Calculated properties

1. BaPd₂Zn₉ [I4₁/amd, tetragonal]: r2SCAN meta-GGA formation enthalpy -0.3 eV per atom
2. CsBa₂ReO₆ [P2₁/c, monoclinic]: r2SCAN meta-GGA formation enthalpy -2.4 eV per atom
3. OsIrSiP₇ [Pc, monoclinic]: r2SCAN meta-GGA formation enthalpy -0.5 eV per atom
4. BaTh2W6Si6C3 [P4/mmm]: r2SCAN meta-GGA formation enthalpy -0.2 eV per atom
5. Na₈TiSb₄ [Fd3̄m, cubic]: r²SCANh formation enthalpy -0.6 eV per atom
6. Zr₂GaSi₃ [Pmma, orthorhombic]: r2SCAN meta-GGA formation enthalpy -0.6 eV per atom
7. BaTiN2 [R3]: r2SCAN meta-GGA formation enthalpy -1.3 eV per atom
8. ordered ZrGa₀.₅Al₁.₅ [P6₃/mmc, hexagonal]: r2SCAN meta-GGA formation enthalpy -0.6 eV per atom
9. YAsS₃ [Cmc2₁, orthorhombic]: rev-vdW-DF2 formation enthalpy -1.1 eV per atom
10. Gd3Ir2Te [Pmn21]: r²SCAN+rVV10 formation enthalpy -1.0 eV per atom
11. Al3SiTe2 [R3m]: r²SCAN+rVV10 formation enthalpy -0.2 eV per atom
12. CsGdCo4Si4 [P4/mmm]: r2SCAN meta-GGA formation enthalpy -0.4 eV per atom
13. skutterudite BaPt₄Ge₁₂, spin-unpolarized: r2SCAN meta-GGA formation enthalpy -0.4 eV per atom
14. Li₂H₃IO₆ [P6₃, hexagonal]: r²SCAN+rVV10 formation enthalpy -1.2 eV per atom
15. Cd8TeS15 [R3]: r²SCAN+rVV10 formation enthalpy -0.5 eV per atom
16. WMn₁₁P₂₃N [P1, triclinic]: r2SCAN meta-GGA formation enthalpy -0.3 eV per atom